Calculated properties

| Compound | Functional | Al-F distance in the transition state (breaking bond) [Å] | Magnitude of the transition state's imaginary frequency (rigid slab) [cm-1] | Net Bader charge on the adsorbate in the transition state [e] | Zero-point correction to the forward barrier [eV] |
|---|---|---|---|---|---|
| AlH(CH₃)F(ads) → AlH(CH₃)(ads) + F(ads) on RuAl(110) with mixed Al/Ru termination | rev-vdW-DF2 | 2.81 | 55 | -0.01 | -0.03 |
| aluminum–F bond-breaking step Al(N(CH₃)₂)F* → Al(N(CH₃)₂)* + F* on the Al-terminated D023 ZrAl₃(110) slab | rev-vdW-DF2 | 2.84 | 46 | -1.31 | -0.03 |
| the reaction Al(C2H5)2F* → Al(C2H5)2* + F* on Al-terminated Ni2Al3(10-11) | rev-vdW-DF2 | 2.73 | 103 | -1.36 | -0.01 |